Calculated properties

Crystal	System	Theory	Remark	Fragmentation energy at 0 K [eV]
gas-phase PF3 elimination from Rh(PF3)2⁻ yielding Rh(PF3)⁻	-	ωB97M-V//ωB97X-D3(BJ)	not checked against measurements	2.59
gas-phase fragmentation [RuI2(CO)2]⁺ → [RuI2(CO)]⁺ + CO	-	ωB97M-V//ωB97X-D3(BJ)	not checked against measurements; a ground state's spin is unsure	1.73
F atom loss from gas-phase InF2I⁻ to give InFI⁻	-	ωB97M-V//ωB97X-D3(BJ)	not checked against measurements	3.59
unimolecular decomposition of the isolated IrF(CO)3 cation to IrF(CO)2 + CO⁺	-	ωB97M-V//ωB97X-D3(BJ)	not checked against measurements	6.70
the gas-phase dissociation C3H6⁺ → CH3CCH2⁺ + H	parent molecule: propene	ωB97M-V//ωB97X-D3(BJ)	not checked against measurements	2.46
unimolecular decomposition InOI⁻ → O⁻ + InI in vacuum	-	ωB97M-V//ωB97X-D3(BJ)	not checked against measurements	2.91
gas-phase dissociation GeCl4(py)⁺ (in loosely held pieces) → GeCl3(py) + Cl⁺	py: pyridine	ωB97M-V//ωB97X-D3(BJ)	not checked against measurements; DFT may falsely share the charge between the ion's pieces	7.38
gas-phase dissociation SiMe2(OtBu)⁺ → SiMe2⁺ + OtBu	-	ωB97M-V//ωB97X-D3(BJ)	not checked against measurements	5.81
gas-phase dissociation ZnMe(hmds)⁻ → ZnMe + hmds⁻	hmds: bis(trimethylsilyl)amido	ωB97M-V//ωB97X-D3(BJ)	not checked against measurements; the ion is at best metastable	1.34
dissociation of gaseous CFClBr⁺ into CClBr and F⁺	-	ωB97M-V//ωB97X-D3(BJ)	not checked against measurements	13.62
gas-phase dissociation TiCl2(NMe2)2⁻ → TiCl(NMe2)2 + Cl⁻	-	ωB97M-V//ωB97X-D3(BJ)	not checked against measurements	2.43
dissociation of gaseous PCl2(SH)⁺ into PCl(SH) and Cl⁺	-	ωB97M-V//ωB97X-D3(BJ)	not checked against measurements	7.01
the gas-phase dissociation SiHCl2⁻ → SiHCl⁻ + Cl	-	ωB97M-V//ωB97X-D3(BJ)	not checked against measurements	4.63
gas-phase fragmentation [Al(SiH3)Cl2]⁺ → [AlCl2]⁺ + SiH3	-	ωB97M-V//ωB97X-D3(BJ)	not checked against measurements	1.27
unimolecular decomposition SiCl2I2⁻ → Cl⁻ + SiClI2 in vacuum	-	ωB97M-V//ωB97X-D3(BJ)	not checked against measurements	2.42
gas-phase dissociation TeCl(OEt)⁻ → TeCl⁻ + OEt	-	ωB97M-V//ωB97X-D3(BJ)	not checked against measurements; a structure keeps a stray imaginary mode	1.79